First-principles data

* tetragonal Nb$_5$ZnZr$_2$ (P4mm): r²SCAN density 7.90 g/cm³, energy above competing phases 53 meV/atom, states at Fermi level 1.13 per eV per atom
* monoclinic Lu$_3$Na$_7$O$_{12}$Ti$_2$ (P2): HSE formation energy -2.7 eV/atom
* rhombohedral BHZr (R$\bar{3}$m): GGA-PBEsol logarithmic mean energy of the phonons that couple 43.1 meV, product of λ and the phonons' mean square energy 723 meV²
* monoclinic AlHS$_2$ (Cc): r²SCAN theoretical band gap 3.9 eV